Simulation summary

HSE06 run on ScTaMo₄ (space group F4̄3m) finished: polycrystalline Poisson's ratio ν (Hill average) = 0.337, polycrystalline longitudinal elastic wave velocity v_l = 5.759 km s⁻¹, speed of sound (shear waves, polycrystal) = 2.858 km s⁻¹, elastic Debye temperature θ_D = 369.6 K